First-principles data

Within r2SCAN+U, CsMoP2O7 in P2_1/c is found to have a mean atoms-in-molecules (AIM) basin volume for Cs of 34.4 Å^3, a mean atoms-in-molecules (AIM) basin volume for Mo of 12.8 Å^3, a mean atoms-in-molecules (AIM) basin volume for P of 2.8 Å^3 and a mean atoms-in-molecules (AIM) basin volume for O of 15.8 Å^3.
Ag12GaAl3 in P4/mmm was studied in r²SCAN, where its mean atoms-in-molecules (AIM) basin volume for Ag equals 18.0 Å^3, its mean atoms-in-molecules (AIM) basin volume for Ga equals 15.6 Å^3 and its mean atoms-in-molecules (AIM) basin volume for Al equals 11.9 Å^3.
La2Au4Ga3Si in P-4m2 was studied in r²SCAN, where its mean atoms-in-molecules (AIM) basin volume for La equals 22.3 Å^3, its mean atoms-in-molecules (AIM) basin volume for Au equals 24.7 Å^3, its mean atoms-in-molecules (AIM) basin volume for Ga equals 15.4 Å^3 and its mean atoms-in-molecules (AIM) basin volume for Si equals 16.2 Å^3.
AuSnNb2S4 in P-3m1 was studied in r²SCAN, where its mean atoms-in-molecules (AIM) basin volume for Au equals 23.3 Å^3, its mean atoms-in-molecules (AIM) basin volume for Sn equals 27.6 Å^3, its mean atoms-in-molecules (AIM) basin volume for Nb equals 13.1 Å^3 and its mean atoms-in-molecules (AIM) basin volume for S equals 20.7 Å^3.
C16H14N6O in P-1 was studied in r2SCAN+rVV10, where its mean atoms-in-molecules (AIM) basin volume for C equals 10.5 Å^3, its mean atoms-in-molecules (AIM) basin volume for H equals 5.8 Å^3, its mean atoms-in-molecules (AIM) basin volume for O equals 16.7 Å^3 and its mean atoms-in-molecules (AIM) basin volume for N equals 11.7 Å^3.
vacancy-ordered double perovskite Cs2NbCl6 was studied in r2SCAN+rVV10, where its mean atoms-in-molecules (AIM) basin volume for Cs equals 35.3 Å^3, its mean atoms-in-molecules (AIM) basin volume for Nb equals 12.0 Å^3 and its mean atoms-in-molecules (AIM) basin volume for Cl equals 30.6 Å^3.
Within r²SCAN, Pd2GaSb in P2_1/c is found to have a mean atoms-in-molecules (AIM) basin volume for Pd of 18.3 Å^3, a mean atoms-in-molecules (AIM) basin volume for Ga of 13.9 Å^3 and a mean atoms-in-molecules (AIM) basin volume for Sb of 21.1 Å^3.
GdYbRh2B2N2 in P4mm was studied in r²SCAN, where its mean atoms-in-molecules (AIM) basin volume for Gd equals 15.3 Å^3, its mean atoms-in-molecules (AIM) basin volume for Yb equals 14.0 Å^3, its mean atoms-in-molecules (AIM) basin volume for Rh equals 15.9 Å^3, its mean atoms-in-molecules (AIM) basin volume for B equals 5.3 Å^3 and its mean atoms-in-molecules (AIM) basin volume for N equals 15.2 Å^3.
KAcSeS in R3m was studied in r2SCAN+rVV10, where its mean atoms-in-molecules (AIM) basin volume for K equals 22.0 Å^3, its mean atoms-in-molecules (AIM) basin volume for Ac equals 25.7 Å^3, its mean atoms-in-molecules (AIM) basin volume for Se equals 42.8 Å^3 and its mean atoms-in-molecules (AIM) basin volume for S equals 38.6 Å^3.
TiIrGa5 in P4/mmm was studied in r²SCAN, where its mean atoms-in-molecules (AIM) basin volume for Ti equals 11.3 Å^3, its mean atoms-in-molecules (AIM) basin volume for Ir equals 21.8 Å^3 and its mean atoms-in-molecules (AIM) basin volume for Ga equals 16.0 Å^3.
NiSbAs in Pmn2_1 was studied in r²SCAN, where its mean atoms-in-molecules (AIM) basin volume for Ni equals 12.8 Å^3, its mean atoms-in-molecules (AIM) basin volume for Sb equals 22.6 Å^3 and its mean atoms-in-molecules (AIM) basin volume for As equals 20.4 Å^3.
Cs2PdPt3O6 in R-3m was studied in r²SCAN, where its mean atoms-in-molecules (AIM) basin volume for Cs equals 33.5 Å^3, its mean atoms-in-molecules (AIM) basin volume for Pd equals 11.8 Å^3, its mean atoms-in-molecules (AIM) basin volume for Pt equals 18.1 Å^3 and its mean atoms-in-molecules (AIM) basin volume for O equals 13.0 Å^3.
SrAg2Al5 in Immm was studied in r²SCAN, where its mean atoms-in-molecules (AIM) basin volume for Sr equals 19.2 Å^3, its mean atoms-in-molecules (AIM) basin volume for Ag equals 30.2 Å^3 and its mean atoms-in-molecules (AIM) basin volume for Al equals 15.8 Å^3.
CuIn3Sn in C2/m was studied in r²SCAN, where its mean atoms-in-molecules (AIM) basin volume for Cu equals 15.4 Å^3, its mean atoms-in-molecules (AIM) basin volume for In equals 25.4 Å^3 and its mean atoms-in-molecules (AIM) basin volume for Sn equals 25.5 Å^3.
Within r²SCAN, CdO in P4_2/mnm is found to have a mean atoms-in-molecules (AIM) basin volume for Cd of 18.5 Å^3 and a mean atoms-in-molecules (AIM) basin volume for O of 15.5 Å^3.
Within r²SCAN, VNi2Pt2 in C2/c is found to have a mean atoms-in-molecules (AIM) basin volume for V of 8.9 Å^3, a mean atoms-in-molecules (AIM) basin volume for Ni of 10.7 Å^3 and a mean atoms-in-molecules (AIM) basin volume for Pt of 17.0 Å^3.
ScZrCo2 in Fm-3m was studied in r²SCAN, where its mean atoms-in-molecules (AIM) basin volume for Sc equals 10.5 Å^3, its mean atoms-in-molecules (AIM) basin volume for Zr equals 14.6 Å^3 and its mean atoms-in-molecules (AIM) basin volume for Co equals 19.4 Å^3.
NiRu2Rh2 in C2/c was studied in r²SCAN, where its mean atoms-in-molecules (AIM) basin volume for Ni equals 10.3 Å^3, its mean atoms-in-molecules (AIM) basin volume for Ru equals 13.6 Å^3 and its mean atoms-in-molecules (AIM) basin volume for Rh equals 13.9 Å^3.
K3NaZn2Ge2 in Pm was studied in r²SCAN, where its mean atoms-in-molecules (AIM) basin volume for K equals 23.8 Å^3, its mean atoms-in-molecules (AIM) basin volume for Na equals 13.2 Å^3, its mean atoms-in-molecules (AIM) basin volume for Zn equals 28.4 Å^3 and its mean atoms-in-molecules (AIM) basin volume for Ge equals 46.0 Å^3.
TiTa2Ge2 in P4/mbm was studied in r²SCAN, where its mean atoms-in-molecules (AIM) basin volume for Ti equals 11.2 Å^3, its mean atoms-in-molecules (AIM) basin volume for Ta equals 16.7 Å^3 and its mean atoms-in-molecules (AIM) basin volume for Ge equals 18.3 Å^3.
Within r2SCAN+rVV10, Bi2MgS4 in Fd-3m is found to have a mean atoms-in-molecules (AIM) basin volume for Bi of 21.3 Å^3, a mean atoms-in-molecules (AIM) basin volume for Mg of 6.8 Å^3 and a mean atoms-in-molecules (AIM) basin volume for S of 32.9 Å^3.
Within r2SCAN+rVV10, Ba2Ga2As2P in C2/m is found to have a mean atoms-in-molecules (AIM) basin volume for Ba of 28.2 Å^3, a mean atoms-in-molecules (AIM) basin volume for Ga of 17.3 Å^3, a mean atoms-in-molecules (AIM) basin volume for As of 33.3 Å^3 and a mean atoms-in-molecules (AIM) basin volume for P of 29.5 Å^3.
Within r²SCAN, Pt6B in Fddd is found to have a mean atoms-in-molecules (AIM) basin volume for Pt of 16.0 Å^3 and a mean atoms-in-molecules (AIM) basin volume for B of 4.8 Å^3.
Within r2SCAN+rVV10, C14H17FO4 in P-1 is found to have a mean atoms-in-molecules (AIM) basin volume for C of 8.5 Å^3, a mean atoms-in-molecules (AIM) basin volume for H of 5.9 Å^3, a mean atoms-in-molecules (AIM) basin volume for O of 15.1 Å^3 and a mean atoms-in-molecules (AIM) basin volume for F of 14.6 Å^3.
MgZnAl in P-62m was studied in r²SCAN, where its mean atoms-in-molecules (AIM) basin volume for Mg equals 6.7 Å^3, its mean atoms-in-molecules (AIM) basin volume for Zn equals 29.5 Å^3 and its mean atoms-in-molecules (AIM) basin volume for Al equals 16.4 Å^3.
Within r2SCAN+rVV10, TlZnBr3 in P1 is found to have a mean atoms-in-molecules (AIM) basin volume for Tl of 33.7 Å^3, a mean atoms-in-molecules (AIM) basin volume for Zn of 13.3 Å^3 and a mean atoms-in-molecules (AIM) basin volume for Br of 35.6 Å^3.
Within r²SCAN, LaIrPdSb2 in P4/nmm is found to have a mean atoms-in-molecules (AIM) basin volume for La of 22.7 Å^3, a mean atoms-in-molecules (AIM) basin volume for Ir of 24.1 Å^3, a mean atoms-in-molecules (AIM) basin volume for Pd of 21.1 Å^3 and a mean atoms-in-molecules (AIM) basin volume for Sb of 22.1 Å^3.
Within r²SCAN, HfVGe in I4/mmm is found to have a mean atoms-in-molecules (AIM) basin volume for Hf of 15.3 Å^3, a mean atoms-in-molecules (AIM) basin volume for V of 12.7 Å^3 and a mean atoms-in-molecules (AIM) basin volume for Ge of 21.9 Å^3.
Nb2RhSi2 in P4/mbm was studied in r²SCAN, where its mean atoms-in-molecules (AIM) basin volume for Nb equals 14.0 Å^3, its mean atoms-in-molecules (AIM) basin volume for Rh equals 18.3 Å^3 and its mean atoms-in-molecules (AIM) basin volume for Si equals 14.2 Å^3.
Within r²SCAN, SrNiRhGe2 in I-4m2 is found to have a mean atoms-in-molecules (AIM) basin volume for Sr of 17.8 Å^3, a mean atoms-in-molecules (AIM) basin volume for Ni of 14.8 Å^3, a mean atoms-in-molecules (AIM) basin volume for Rh of 20.1 Å^3 and a mean atoms-in-molecules (AIM) basin volume for Ge of 19.9 Å^3.
Within r2SCAN+rVV10, PbS2 in Pa-3 is found to have a mean atoms-in-molecules (AIM) basin volume for Pb of 25.7 Å^3 and a mean atoms-in-molecules (AIM) basin volume for S of 28.0 Å^3.
Within r²SCAN, Pt4Cu3 in C2/m is found to have a mean atoms-in-molecules (AIM) basin volume for Pt of 16.2 Å^3 and a mean atoms-in-molecules (AIM) basin volume for Cu of 10.5 Å^3.